Computed values

compound, space group, case, method, remark, result
W (tungsten), "Pm-3n, No. 223", "vacancy-mediated migration of palladium, W-site substitutional–vacancy pair, vacancy also on the W site", r²SCAN, -, Bader charge of Pd (in the lowest state) -1.04 e; magnetic moment of Pd (in the lowest state) 0 μB; relaxation volume (in the lowest state) -8.4 Å³; shortest Pd-W distance (in the lowest state) 2.78 Å
bare Ru(0001), -, "band of the symmetric Ru-C stretch of CH2 bonded to three Ru (one mode per cell) at the reacting site after the step Me* → CH2* + H* (earlier: Me is adsorbed alone), 1.0 nm² cell", rev-vdW-DF2, such values missed their lab check in r2SCAN+rVV10; the product may have lower forms, harmonic wavenumber 540 cm-1
hydroxylated m-ZrO2(-111) slab with 4.5 bridge-bonded OH per nm² of surface, -, "surface O atom (bonded to Zr, and to Ta of the adsorbate; accepting an H bond from O; 0.3 Å above the adsorbate-free surface's top heavy atom) beside the adsorbed product of the step O-H* + Ta(NtBu)(NEt2)3 → O-Ta(NtBu)(NEt2)2* + HNEt2, surface coverage 0.75 nm⁻²", r²SCAN+rVV10, the product may have lower forms, bond length O-Zr 2.05 Å; bond length O-Ta (to the adsorbate) 1.88 Å; hydrogen-bond length from H to its acceptor (accepted from O) 2.11 Å
Ru-decorated Σ7(321)/[-111] STGB in fcc-Ir, -, GB solute coverage = 1.21 atoms nm⁻², RPBE, the same calculation in r2SCAN missed its lab check; the solute's site lies off the boundary plane, segregation energy from its most stable site in bulk Ir (negative if bound) (most stable site) -0.03 eV